DFT results

RuIr intermetallic (I4_1/amd, No. 141), Ir-site Au (Au(Ir)), site fraction 1/16 by DFT (PBEsol) => density of states within about 0.4 eV of the Fermi level 0.963 states/eV per atom
WC-type NbN, Nb-site Zn (Zn(Nb)), x_Zn = 12.5% by r2SCAN meta-GGA => density of states within about 0.4 eV of the Fermi level 0.395 states/eV per atom